A surface Si atom (bonded to 3 Si, and to Cl of the adsorbate; 0.3 Å below the adsorbate-free surface's top heavy atom) beside reacted BCl3 (split into BCl2 (on Si) and Cl (on Si)) on clean Si(100)-p(2×2) surface with asymmetric dimers (coverage 0.85 per nm²) was studied in r²SCAN+rVV10 (remark: other products may be lower), where its shortest bond length Si-Si equals 2.36 Å, its longest bond length Si-Si equals 2.42 Å and its bond length Si-Cl (to the adsorbate) equals 2.08 Å.